DFT results

a mean-field microkinetic model on rev-vdW-DF2 (worse than guessing on published processes) run on thermal ALD of molybdenum films on Mo(110) from MoO2I2, with CH3CH(CH3)OH as the second reactant, doses: 10 Pa for 2 s then 100 Pa for 10 s, with 5 s purges (remark: this model missed its lab check; saturation is unsure, as dense layers rebuild the surface; no growth of Mo, with solid MoO2 favoured; that may be false, as this functional puts deposition too far uphill) finished: net Mo growth per cycle at 400 °C = 0.00 atoms/nm²